Computed values

formula & space group & case & method & electron affinity (EA) [eV] \\
\hline
Cu2Al2TeS3 & C2 & (11-1) surface, ending in Cu over 2 S, from the bulk band edges & DFT-HSE06 & 3.89 \\